Simulation summary

an α-In2Se3-type monolayer of In2S3, at +1% biaxial strain, relaxed from a polar start, fourfold metal below and sixfold above; DFT-PBEsol (remark: not checked against measurements); valence band maximum relative to the vacuum above -7.065 eV; conduction band minimum relative to the vacuum above -5.926 eV
In-Ga-Zn oxide (amorphous, 2:1:3 metal atomic ratio), In atom (neighbours O at 2.03, 2.10, 2.30 and 2.44 Å; nearest metal In at 2.99 Å; 1.72 Å from the defect) with the most spin in its sphere at an O vacancy holding one H (charge 0; as H on metal; the missing O was bonded to 2 In, 1 Ga and 1 Zn; nearest metals In at 1.7 Å, In at 1.8 Å, Ga at 2.5 Å, Zn at 2.6 Å and Zn at 3.2 Å); DFT-r2SCAN (remark: not checked against measurements; a learned potential made the glass; this method's Ga and In couplings were 30 to 70% too small in two measured radicals; the isotropic part lacks core polarization; this form is never the stable one in HSE06); isotropic ¹¹⁵In hyperfine coupling 2145 MHz; principal ¹¹⁵In hyperfine value (smallest in size) 2049 MHz; principal ¹¹⁵In hyperfine value (middle in size) 2056 MHz; principal ¹¹⁵In hyperfine value (largest in size) 2329 MHz
AlH2(N(CH3)3)* → AlH(N(CH3)3)* + H* on Mo(110); optB88-vdW//rev-vdW-DF2 (remark: this method puts whole depositions too far uphill); reaction energy (each species adsorbed separately) -0.16 eV
amorphous oxide of In and Zn in the atomic ratio 2:1, In atom (bonded to 6 O; 3.16 Å from the defect) at interstitial H (charge -1; as H on metal; nearest metals Zn at 1.7 Å, In at 1.8 Å, Zn at 3.0 Å, In at 3.2 Å and In at 3.3 Å); LAK on r²SCAN geometries (remark: such values missed their lab check, which had only other elements; a learned potential made the glass; usually not the lowest form at this charge; the sign means little, as η is near 1); quadrupole coupling C_Q of ¹¹⁵In 172 MHz